| Crystal | System | Method | Remark | Ground-state QTAIM charge of Cu [e] | Bader charge on Cu in the core-hole state, including the charge of the hole [e] |
|---|---|---|---|---|---|
| clean Cu(111) | surface Cu atom (bonded to 9 Cu, and to Si of the adsorbate; level with the adsorbate-free surface's top heavy atom; Cu-Cu 2.50 to 2.54 Å, Cu-adsorbate Si 2.78 Å) beside intact adsorbed SiCl2, adsorption density 1.14 nm⁻² | r2SCAN on r2SCAN+rVV10 geometries | at best metastable, as a reacted form is lower | 0.05 | 0.54 |